Calculated properties

Compound & System & Method & Remark & Result \\
\hline
an isolated pair of neutral Na and Zr atoms & lowest electronic state found, classical scattering by the repulsive part of the potential, by centre-of-mass energy & scalar-relativistic Hartree-Fock & not checked against measurements & MTCS at 100 eV 3.52 Å²; MTCS at 300 eV 1.91 Å²; MTCS at 1000 eV 0.949 Å²; MTCS at 3000 eV 0.436 Å² \\
free pair of neutral aluminum and barium atoms & vs. E$_{cm}$, classical scattering on the repulsive part of V(r), lowest state found & scalar-relativistic r²SCAN & not checked against measurements & MTCS at 100 eV 4.60 Å²; MTCS at 300 eV 2.52 Å²; MTCS at 1000 eV 1.24 Å²; MTCS at 3000 eV 0.584 Å² \\
free pair of neutral nickel and copper atoms & vs. E$_{cm}$, classical scattering on the repulsive part of V(r), lowest state found & scalar-relativistic ωB97M-V & not checked against measurements & MTCS at 100 eV 3.37 Å²; MTCS at 300 eV 2.11 Å²; MTCS at 1000 eV 1.11 Å²; MTCS at 3000 eV 0.580 Å² \\
free pair of neutral beryllium and cesium atoms & vs. E$_{cm}$, classical scattering on the repulsive part of V(r), lowest state found & scalar-relativistic PBE0 & not checked against measurements & MTCS at 100 eV 2.93 Å²; MTCS at 300 eV 1.49 Å²; MTCS at 1000 eV 0.645 Å²; MTCS at 3000 eV 0.261 Å² \\
isolated neutral Nb–Nb atom pair & vs. E$_{cm}$, classical scattering on the repulsive part of V(r), lowest state found & scalar-relativistic MP2 & not checked against measurements; far from CCSD(T), as second order isn't enough & MTCS at 100 eV 4.40 Å²; MTCS at 300 eV 2.99 Å²; MTCS at 1000 eV 1.71 Å² \\
free pair of neutral chromium and iodine atoms & vs. E$_{cm}$, classical scattering on the repulsive part of V(r), lowest state found & scalar-relativistic LDA & not checked against measurements & MTCS at 100 eV 4.61 Å²; MTCS at 300 eV 2.86 Å²; MTCS at 1000 eV 1.49 Å²; MTCS at 3000 eV 0.775 Å² \\
free pair of neutral oxygen and bismuth atoms & vs. E$_{cm}$, classical scattering on the repulsive part of V(r), lowest state found & scalar-relativistic LDA & not checked against measurements & MTCS at 100 eV 3.36 Å²; MTCS at 300 eV 2.04 Å²; MTCS at 1000 eV 1.04 Å²; MTCS at 3000 eV 0.501 Å² \\
free pair of neutral calcium and yttrium atoms & vs. E$_{cm}$, classical scattering on the repulsive part of V(r), lowest state found & scalar-relativistic Hartree-Fock & not checked against measurements & MTCS at 100 eV 4.49 Å²; MTCS at 300 eV 2.59 Å²; MTCS at 1000 eV 1.28 Å²; MTCS at 3000 eV 0.613 Å² \\
free pair of neutral carbon and nitrogen atoms & vs. E$_{cm}$, classical scattering on the repulsive part of V(r), lowest state found & scalar-relativistic ωB97M-V & not checked against measurements & MTCS at 100 eV 1.13 Å²; MTCS at 300 eV 0.580 Å²; MTCS at 1000 eV 0.204 Å²; MTCS at 3000 eV 0.0664 Å² \\
an isolated pair of neutral N and Si atoms & lowest electronic state found, classical scattering by the repulsive part of the potential, by centre-of-mass energy & scalar-relativistic MP2 & not checked against measurements & MTCS at 100 eV 1.96 Å²; MTCS at 300 eV 0.980 Å²; MTCS at 1000 eV 0.410 Å² \\
free pair of neutral xenon and tungsten atoms & vs. E$_{cm}$, classical scattering on the repulsive part of V(r), lowest state found & scalar-relativistic MP2 & not checked against measurements; less sure, as one determinant describes the pair poorly & MTCS at 100 eV 5.94 Å²; MTCS at 300 eV 3.80 Å²; MTCS at 1000 eV 2.16 Å² \\
an isolated pair of neutral Sn and Bi atoms & lowest electronic state found, classical scattering by the repulsive part of the potential, by centre-of-mass energy & scalar-relativistic CCSD(T) & not checked against measurements & MTCS at 100 eV 5.99 Å²; MTCS at 300 eV 3.98 Å² \\
free pair of neutral magnesium and tin atoms & vs. E$_{cm}$, classical scattering on the repulsive part of V(r), lowest state found & scalar-relativistic PBE0 & not checked against measurements & MTCS at 100 eV 3.77 Å²; MTCS at 300 eV 2.27 Å²; MTCS at 1000 eV 1.12 Å²; MTCS at 3000 eV 0.530 Å² \\
free pair of neutral zinc and mercury atoms & vs. E$_{cm}$, classical scattering on the repulsive part of V(r), lowest state found & scalar-relativistic ωB97M-V & not checked against measurements & MTCS at 100 eV 4.80 Å²; MTCS at 300 eV 3.07 Å²; MTCS at 1000 eV 1.72 Å²; MTCS at 3000 eV 0.957 Å² \\
free pair of neutral bromine and palladium atoms & vs. E$_{cm}$, classical scattering on the repulsive part of V(r), lowest state found & scalar-relativistic MP2 & not checked against measurements; less sure, as one determinant describes the pair poorly & MTCS at 3000 eV 0.863 Å² \\
an isolated pair of neutral O and Ir atoms & lowest electronic state found, classical scattering by the repulsive part of the potential, by centre-of-mass energy & scalar-relativistic LDA & not checked against measurements & MTCS at 100 eV 2.72 Å²; MTCS at 300 eV 1.74 Å²; MTCS at 1000 eV 0.939 Å²; MTCS at 3000 eV 0.459 Å² \\
free pair of neutral sodium and tellurium atoms & vs. E$_{cm}$, classical scattering on the repulsive part of V(r), lowest state found & scalar-relativistic ωB97M-V & not checked against measurements & MTCS at 100 eV 3.66 Å²; MTCS at 300 eV 2.21 Å²; MTCS at 1000 eV 1.09 Å² \\
an isolated pair of neutral Ar and Bi atoms & lowest electronic state found, classical scattering by the repulsive part of the potential, by centre-of-mass energy & scalar-relativistic PBE0 & not checked against measurements & MTCS at 100 eV 5.07 Å²; MTCS at 300 eV 3.03 Å²; MTCS at 1000 eV 1.59 Å²; MTCS at 3000 eV 0.810 Å² \\
free pair of neutral zirconium and antimony atoms & vs. E$_{cm}$, classical scattering on the repulsive part of V(r), lowest state found & scalar-relativistic LDA & not checked against measurements & MTCS at 100 eV 5.40 Å²; MTCS at 300 eV 3.38 Å²; MTCS at 1000 eV 1.87 Å²; MTCS at 3000 eV 1.00 Å² \\
free pair of neutral hafnium and bismuth atoms & vs. E$_{cm}$, classical scattering on the repulsive part of V(r), lowest state found & scalar-relativistic r²SCAN & not checked against measurements & MTCS at 100 eV 6.05 Å²; MTCS at 300 eV 3.92 Å²; MTCS at 1000 eV 2.29 Å²; MTCS at 3000 eV 1.33 Å² \\
an isolated pair of neutral Ca and Ge atoms & lowest electronic state found, classical scattering by the repulsive part of the potential, by centre-of-mass energy & scalar-relativistic LDA & not checked against measurements & MTCS at 100 eV 3.74 Å²; MTCS at 300 eV 2.20 Å²; MTCS at 1000 eV 1.09 Å²; MTCS at 3000 eV 0.543 Å² \\
free pair of neutral rhodium and mercury atoms & vs. E$_{cm}$, classical scattering on the repulsive part of V(r), lowest state found & scalar-relativistic PBE0 & not checked against measurements & MTCS at 100 eV 5.54 Å²; MTCS at 300 eV 3.60 Å²; MTCS at 1000 eV 2.08 Å²; MTCS at 3000 eV 1.18 Å² \\
free pair of neutral boron and molybdenum atoms & vs. E$_{cm}$, classical scattering on the repulsive part of V(r), lowest state found & scalar-relativistic ωB97M-V & not checked against measurements & MTCS at 100 eV 2.34 Å²; MTCS at 300 eV 1.34 Å²; MTCS at 1000 eV 0.609 Å²; MTCS at 3000 eV 0.260 Å² \\
free pair of neutral phosphorus and rubidium atoms & vs. E$_{cm}$, classical scattering on the repulsive part of V(r), lowest state found & scalar-relativistic ωB97M-V & not checked against measurements & MTCS at 100 eV 4.01 Å²; MTCS at 300 eV 2.31 Å²; MTCS at 1000 eV 1.09 Å²; MTCS at 3000 eV 0.513 Å² \\
free pair of neutral manganese and nickel atoms & vs. E$_{cm}$, classical scattering on the repulsive part of V(r), lowest state found & scalar-relativistic r²SCAN & not checked against measurements & MTCS at 100 eV 3.07 Å²; MTCS at 300 eV 1.91 Å²; MTCS at 1000 eV 1.04 Å²; MTCS at 3000 eV 0.551 Å² \\
free pair of neutral helium and barium atoms & vs. E$_{cm}$, classical scattering on the repulsive part of V(r), lowest state found & scalar-relativistic r²SCAN & not checked against measurements & MTCS at 100 eV 2.04 Å²; MTCS at 300 eV 1.01 Å²; MTCS at 1000 eV 0.394 Å²; MTCS at 3000 eV 0.147 Å² \\
free pair of neutral sodium and osmium atoms & vs. E$_{cm}$, classical scattering on the repulsive part of V(r), lowest state found & scalar-relativistic r²SCAN & not checked against measurements & MTCS at 100 eV 3.62 Å²; MTCS at 300 eV 2.17 Å²; MTCS at 1000 eV 1.12 Å²; MTCS at 3000 eV 0.560 Å² \\
an isolated pair of neutral B and Zn atoms & lowest electronic state found, classical scattering by the repulsive part of the potential, by centre-of-mass energy & scalar-relativistic r²SCAN & not checked against measurements & MTCS at 100 eV 1.91 Å²; MTCS at 300 eV 1.05 Å²; MTCS at 1000 eV 0.471 Å²; MTCS at 3000 eV 0.189 Å² \\
an isolated pair of neutral Sb and Lu atoms & lowest electronic state found, classical scattering by the repulsive part of the potential, by centre-of-mass energy & scalar-relativistic ωB97M-V & not checked against measurements & MTCS at 100 eV 5.61 Å²; MTCS at 300 eV 3.58 Å²; MTCS at 1000 eV 2.03 Å²; MTCS at 3000 eV 1.14 Å² \\
an isolated pair of neutral Al and Si atoms & lowest electronic state found, classical scattering by the repulsive part of the potential, by centre-of-mass energy & scalar-relativistic r²SCAN & not checked against measurements & MTCS at 100 eV 2.65 Å²; MTCS at 300 eV 1.42 Å²; MTCS at 1000 eV 0.644 Å²; MTCS at 3000 eV 0.253 Å² \\
free pair of neutral cesium and osmium atoms & vs. E$_{cm}$, classical scattering on the repulsive part of V(r), lowest state found & scalar-relativistic MP2 & not checked against measurements & MTCS at 100 eV 5.76 Å² \\
free pair of neutral hydrogen and gold atoms & vs. E$_{cm}$, classical scattering on the repulsive part of V(r), lowest state found & scalar-relativistic LDA & not checked against measurements & MTCS at 100 eV 1.16 Å²; MTCS at 300 eV 0.596 Å²; MTCS at 1000 eV 0.235 Å²; MTCS at 3000 eV 0.0868 Å² \\